First-principles data

| Crystal | Case | Functional | Remark | Core-level Ir 4f7/2 binding energy (from the Fermi level, calibrated to one measured line) [eV] | Core-level Ir 4f7/2 binding-energy shift (relative to the substrate's own line) [eV] |
|---|---|---|---|---|---|
| clean Ir(111) surface | surface Ir atom (bonded to 9 Ir, and to Ge of the adsorbate; 0.1 Å above the adsorbate-free surface's top heavy atom) beside reacted GeCl4 (split into Cl3Ge (on Ir) and Cl (on Ir)), adsorbate coverage of 0.98 per nm² | PBEsol ΔSCF on r²SCAN+rVV10 geometries | its lab check passed, but had no case like this; other products may be lower | 60.62 | -0.19 |